Q: What does PBE0@PBE give for a sheet of LiBiCl2Br2 (Cmmm) (3 layers)?
A: The calculated minimum direct band gap is 4.470 eV.

Q: What does DFT (r2SCAN) give for a (101̄0)-oriented hexagonal LaPd₂In surface (P6₃/mmc) (8.0 Å film)?
A: The near-Fermi-level density of states (DOS, window half-width ≈ 0.2 eV) is 0.607 states/eV per atom.

Task: estimate the DFT (LDA) result for Na6ZnSe2S2 (Cmc21) (remark: doubtful: it includes the strain energy of another functional's geometry).
Answer: enthalpy of formation -1.07 eV atom⁻¹

Task: estimate the DFT (PBE) result for a (112̄0)-oriented trigonal TiCuAl surface (P3m1) (4.2 Å film).
Answer: average distance from each atom to its closest neighbor 2.558 Å, film thickness (nucleus to nucleus) 2.845 Å and shortest interatomic distance 2.427 Å

Q: What does EAM (force field) give for monoclinic Ni₂Cu₃ (C2/m)?
A: The bulk modulus B is 130 GPa.

Q: What does PBEsol+D3(BJ) give for monoclinic ordered BiSbSe₁.₅Te₁.₅ (Pm)?
A: The calculated minimum direct band gap is 0.217 eV.

Task: estimate the PET-OMat-S (machine-learned potential) result for tetragonal Ti₂TaCo₉ (P4/mmm).
Answer: VRH shear modulus G 96.65 GPa, polycrystalline Young's modulus (Hill) 248.8 GPa, elastic stiffness constant C11 262.9 GPa, elastic stiffness constant C12 160.8 GPa, elastic stiffness constant C13 160.6 GPa and elastic stiffness constant C33 260.6 GPa

Q: What does PBE+D3(BJ) give for a (010)-oriented orthorhombic ordered Sn₀.₅Si₀.₅O₂ surface (Cmmm) (9.7 Å film)?
A: The electron affinity (EA) is 5.57 eV.

Q: What does DFT (LDA) give for monoclinic SnPt₂S₂Se₄ (C2) (remark: doubtful: it includes the strain energy of another functional's geometry)?
A: The enthalpy of formation is -0.44 eV atom⁻¹.

Q: What does PET-MAD-S 1.6 (machine-learned potential) give for orthorhombic AgCuAl (Imm2) (remark: doubtful)?
A: The bulk modulus B is 108 GPa.

Task: estimate the rev-vdW-DF2 result for Si-site Ge (site 3 of 4) in orthorhombic TiTaSi₄ (Amm2) (25% Ge).
Answer: near-Fermi-level density of states (DOS, window half-width ≈ 0.4 eV) 0.433 states/eV per atom

Task: estimate the DFT (LDA) result for the (11-20) surface of InBi (P63/mmc) (6.5 Å film).
Answer: WF 4.47 eV

Task: estimate the DFT (PBEsol) result for a neutral Zr vacancy in HfZrC2 (P4/mmm) (32-atom cell).
Answer: near-Fermi-level density of states (DOS, window half-width ≈ 0.4 eV) 0.253 states/eV per atom

Task: estimate the DFT (PBEsol) result for triclinic Al₂PO₅ (P1̄).
Answer: calculated Eg 3.50 eV

Task: estimate the DFT (PBEsol) result for the (100) surface of V2RhCoGe2 (Pmn21) (3.7 Å film).
Answer: near-Fermi-level density of states (DOS, window half-width ≈ 0.2 eV) 1.210 states/eV per atom

Task: estimate the DFT (r2SCAN) result for the (110) surface of NiCu2Al (F-43m) (4.0 Å film).
Answer: near-Fermi-level density of states (DOS, window half-width ≈ 0.2 eV) 0.480 states/eV per atom

Q: What does PW91 give for NiGe (R-3m) (remark: doubtful: it includes the strain energy of another functional's geometry)?
A: The enthalpy of formation is -0.06 eV atom⁻¹.

Q: What does PET-MAD-S 1.6 (machine-learned potential) give for rhombohedral ordered Sc₀.₅Al₀.₅N (R3̄m)?
A: The V/N is 9.7 A^3/atom.

Task: estimate the GFN1-xTB (tight binding) result for C-site In in tetragonal Ge₅C (I4̄m2) (1 in 5).
Answer: near-Fermi-level density of states (DOS, window half-width ≈ 0.4 eV) 0.145 states/eV per atom

Q: What does DFT (r2SCAN) give for trigonal InGaAlAs₃ (P3m1)?
A: The length of lattice vector a is 4.113 Å and the unit-cell parameter c is 10.09 Å.

Q: What does LAK give for a (010)-oriented ferroelectric NaNO₂ surface (10.8 Å film) (remark: doubtful: it includes the strain energy of another functional's geometry)?
A: The surface energy is 0.51 J m-2.

Task: estimate the DFT (PBEsol) result for a (110)-oriented CsCl-type RhAl surface (12.7 Å film).
Answer: WF 4.99 eV

Task: estimate the DFT (r2SCAN) result for a (112̄0)-oriented CuPt-ordered GaP₀.₅As₀.₅ surface (R3m) (9.8 Å film).
Answer: electron affinity (EA) 4.20 eV

Task: estimate the DFT (r2SCAN) result for a (101̄0)-oriented trigonal CoCuSn₂ surface (P3̄m1) (13.8 Å film) (remark: doubtful: it includes the strain energy of another functional's geometry).
Answer: surface energy 1.18 J m-2